{"compound": "scandium niobium oxide (ScNb2O6)", "space_group": "P21/c", "system": "(10-1) face", "method": "r2SCAN", "surface energy per unit area [J/m^2]": 0.97}